Calculated properties

Compound  Symmetry  System  Functional  Cell volume per atom [A^3/atom]
Sr4AgCu3  No. 25  uniaxial strain ∥ [100]: +1%  CHGNet 0.3.0 (machine-learned potential)  29.6